Simulation summary

Compound, Space group, Functional, Compression modulus [GPa]
Cr2Ta2C3, C2/m, PET-OMat-S (machine-learned potential), 232
NiPd5, R32, DFT-PBEsol, 202
GaIn2AlN4, I-4, DFT-PBEsol, 163
BaSiSe3, C2/m, PET-OMAD-S (machine-learned potential), 28
Zr3GaSe, Cmcm, DFT-PBEsol, 118
Ca3PBr3, Pm-3m, DFT-PBEsol, 40
BeMgSi2AsP3, P1, PET-OMAD-S (machine-learned potential), 80
ordered Cd0.8Zn0.2S, I-4, Stillinger-Weber (force field), 63
SnGa5Ti4, P4/m, MACE-MPA-0 (machine-learned potential), 100
BiInPd2Ti2, I-42d, DFT-PBEsol, 121
ordered In0.5Ga0.5Se, Pmm2, MACE-MPA-0+D3(BJ) (machine-learned potential), 31
Zr3NbS8, R-3m, rVV10, 40